DFT results

[r2SCAN on HSE06 geometries] alpha-gallium nitride, Cd_Ga-Mn_Ga pair, charge -1, spin 2, about Cs symmetry, nucleus: Mn with 4 N at 1.87 to 2.01 Å, part of the defect and with the most spin (remark: transition-metal guests' couplings missed their lab check; the orbital term is left out, and may be large): isotropic hyperfine constant a of ⁵⁵Mn = -72.1 MHz, uniaxial hyperfine parameter b of manganese-55 (defined by A∥ = a + 2b) = -18.6 MHz